{"formula": "nickel germanide", "sg": "Pnma", "case": "in the unit cell of RhGe", "xc": "r²SCAN", "computed band-gap energy [eV]": 0.00}
{"formula": "Al4PAs2Sb", "sg": "Aem2", "xc": "PET-MAD-S 1.6+D3(BJ) (machine-learned potential)", "E_f [eV/atom]": -0.50}